KNaCu₂Se₂ (P-3m1), -3% biaxial strain in the (0001) plane / r2SCAN+D4 / computed E_gap: 0.56 eV